hybrid DFT (HSE06) predicts that NbSiBr$_{7}$Cl in C2/m has a calculated direct band gap of 2.01 eV.

r²SCAN0 predicts that the rubidium lutetium bromide Rb$_{3}$LuBr$_{6}$ in R3 has a calculated direct band gap of 6.71 eV, a mass per unit volume of 3.73 g/cm³ and an E$_{hull}$ (compound itself excluded from the hull) of -7 meV per atom.

hybrid DFT (HSE06) gives the potassium zinc phosphide KZnP in P$\bar{6}$m2 a calculated direct band gap of 1.75 eV.

hybrid DFT (HSE06) predicts that the rubidium beryllium arsenide RbBeAs in P6$_{3}$/mmc has a calculated direct band gap of 1.52 eV.

r²SCAN+rVV10 predicts that GeBr2 in P-3m1 has a calculated direct band gap of 2.41 eV.

DFT (PBE) gives the cesium phosphide Cs$_{2}$P$_{3}$ in Fmmm a calculated direct band gap of 0.84 eV.

r²SCAN+U+rVV10 predicts that Mn$_{2}$Mo$_{2}$O$_{7}$F$_{2}$ in Imm2 has a calculated direct band gap of 1.55 eV.

hybrid DFT (HSE06) gives the copper gallium telluride Cu$_{2}$Ga$_{4}$Te$_{7}$ in C2 a calculated direct band gap of 1.39 eV. Measurements on Cu2Ga4Te7 (sphalerite, F-43m) find an optical gap of 1.04 eV (300 K, absorption).

hybrid DFT (HSE06) predicts that PbLu2O4 in Cmcm has a calculated direct band gap of 3.56 eV and a mass per unit volume of 10.07 g/cm³.

r²SCAN+U predicts that KCr(C2O4)2·2H2O in C2/m has a calculated direct band gap of 3.71 eV.

HSE06+D3 predicts that NaSbTeSe in Cm has a calculated direct band gap of 0.51 eV, a mass per unit volume of 5.30 g/cm³ and an E$_{hull}$ (compound itself excluded from the hull) of 16 meV per atom.

DFT (PBE) gives cubic AlF$_{3}$ a calculated direct band gap of 8.24 eV. When AlF3 (R-3c) is measured, the band gap is 11.0 eV (approximate value).

HSE06+D3 gives the lithium bismuth sulfide LiBiS$_{2}$ in R$\bar{3}$m a calculated direct band gap of 1.88 eV, a mass per unit volume of 5.83 g/cm³ and an E$_{hull}$ (compound itself excluded from the hull) of -5 meV per atom.

r²SCAN+U predicts that the cesium cobalt oxide CsCoO$_{2}$ in Cc has a calculated direct band gap of 1.55 eV.

DFT (PBE) gives SmOBr in P4/nmm (remark: 4f levels left out) a calculated direct band gap of 4.60 eV.

hybrid DFT (HSE06) gives the rubidium tantalum fluoride RbTaF$_{6}$ in R$\bar{3}$ a calculated direct band gap of 8.70 eV and a mass per unit volume of 4.40 g/cm³.